| Compound | Case | Theory | Remark | Quadrupole coupling constant C_Q(²⁷Al) [MHz] | Atomic spin population (Voronoi partitioning) [electrons] |
|---|---|---|---|---|---|
| corundum (alumina) | Au interstitial defect, charge 0, spin 1/2, about C1 symmetry, nucleus: Al with 5 O at 1.79 to 1.95 Å, 2.28 Å from the atom with the most spin | DD-PBE0 on HSE06 geometries | this charge is never the stable one | -9.17 | 0.060 |